[optB88-vdW//rev-vdW-DF2] surface reaction CH2NC(CH3)NC* + O* ⟶ CHNC(CH3)NC* + OH* on the Ru(10-15) slab (remark: the same calculation in rev-vdW-DF2 missed its lab check): energy barrier measured from the isolated adsorbed reactants = 1.81 eV